Calculated properties

At the HSE06 level, Sr4AsS2 (space group Cmcm) shows a computed direct gap Eg^dir of 0.66 eV. According to GW (G₀W₀@r²SCAN), La₃ScO₆ (space group R3̄) has a computed direct gap Eg^dir of 6.00 eV, a computed electronic band gap Eg with SOC included of 5.99 eV and a computed lowest direct bandgap including spin-orbit interaction of 5.99 eV.